{"formula": "MnZn12", "sg": "Im-3", "case": "at the lattice parameters of MnAl12", "xc": "DFT-PBEsol", "DOS near EF (about ±0.4 eV) [states/eV per atom]": 0.423, "spin polarization around the Fermi energy [%]": -12.04, "largest on-site spin moment [μB]": 2.940}
{"formula": "δ3-MoN", "case": "external pressure of 20 GPa", "xc": "DFT-PBEsol", "DOS near EF (about ±0.4 eV) [states/eV per atom]": 0.401}
{"formula": "Si5Se5S", "sg": "Cm", "case": "at the lattice parameters of Ge5Se5S", "xc": "DFT-r2SCAN", "remark": "doubtful: it relaxed to a cell whose proportions differ from the given one's by over 8%", "DOS near EF (about ±0.4 eV) [states/eV per atom]": 0.269}
{"formula": "W4RuRhAl6", "sg": "P-3m1", "xc": "DFT-PBEsol", "DOS near EF (about ±0.4 eV) [states/eV per atom]": 0.466}